DFT results

## Mg5Se4S in Immm, F on S's site, in the growth that favours it most
r²SCAN with HSE06 band edges results
remark: further charges may be stable
formation energy with the Fermi level at midgap: 0.27 eV

## RbNiCl3 in P63/mmc, (11-20) surface, ending in Cl over RbNiCl, from the bulk band edges
HSE06 hybrid DFT results
electron affinity: 3.36 eV

## Ru2Ge3 in #60, (0 1 0) surface, Ru termination above RuGe2
r2SCAN meta-GGA results
work function Φ: 4.56 eV

## LaRh3B2 in #191, (10-11) surface, half a layer of Rh termination above B
r2SCAN meta-GGA results
Rh surface-atom displacement along the outward normal, referenced to the slab center: -0.41 Å

## PrErH2Cl4 in #187, point defect Zr_Pr, in equilibrium with the phases into which the crystal would decompose
r²SCAN+rVV10 with HSE06 band edges results
formation energy with the Fermi level at midgap: 1.07 eV

## ferroelectric strontium bismuth tantalate, (1 1 0) surface, O termination above BiO and TaO, from the bulk band edges
HSE06 hybrid DFT results
electron affinity: 3.66 eV
observed: SrBi2Ta2O9 (Cmc21): electron affinity = 3.4 eV (film, XPS)

## sodium orthogermanate (Na4GeO4) in #2, point defect Ni_Ge
r²SCAN with HSE06 band edges results
(+/0) charge transition level above the VBM: 1.14 eV
(+/0) charge transition level below the CBM: 3.52 eV
(0/-) charge transition level above the VBM: 2.67 eV
(0/-) charge transition level below the CBM: 1.98 eV

## BaY4Si5O17 in P21/m, La on Ba's site
r²SCAN with HSE06 band edges results
photoluminescence linewidth at 300 K for recombination of a valence-band hole with the defect in charge state 0: 0.71 eV

## SrSbAs in P21/m, (10-2) surface, ending in Sb over Sr
r²SCAN+rVV10 results
direction-averaged surface stress (tensile positive): 0.4 N/m

## cubic diamond (carbon), Mg_C-O_C associate
HSE06 hybrid DFT results
pairing energy for Mg_C^{+} + O_C^{+} → (Mg_C–O_C)^{2+} (energy cost of separating the pair): 4.20 eV
pairing energy for Mg_C^{0} + O_C^{+} → (Mg_C–O_C)^{+} (energy cost of separating the pair): 5.11 eV
pairing energy for Mg_C^{0} + O_C^{0} → (Mg_C–O_C)^{0} (energy cost of separating the pair): 5.80 eV
pairing energy for Mg_C^{-} + O_C^{0} → (Mg_C–O_C)^{-} (energy cost of separating the pair): 5.74 eV
pairing energy for Mg_C^{2-} + O_C^{0} → (Mg_C–O_C)^{2-} (energy cost of separating the pair): 4.72 eV

## C45H27EuO6 in #1, (0 1 0) surface, H termination above H, H, half a layer of C, half a layer of C, H, C, C, C (out of HC) and C
r²SCAN+rVV10 results
work function Φ: 4.26 eV

## V2Se in #12, (1 0 0) surface, Se termination above V
r2SCAN meta-GGA results
work function Φ: 4.10 eV

## Sc5Bi3S in #193, (10-10) surface, Bi termination above Sc
r2SCAN meta-GGA results
work function Φ: 4.03 eV

## Tl4Nb2S11 in P-1, (010) surface, ending in S over Tl, S, S, S, Nb and S, from the bulk band edges
HSE06 hybrid DFT results
electron affinity: 3.44 eV

## LaIr3 in R-3m, (01-12) surface, ending in 3 Ir over La
r2SCAN meta-GGA results
E_surf: 1.90 J/m^2

## indium oxide (In2O3) in #206, migration of the Sc_In–V_In pair, bixbyite, triply negative
r2SCAN meta-GGA results
E_m (3D): 2.23 eV
maximum saddle-point energy of jumps in which the solute moves: 2.14 eV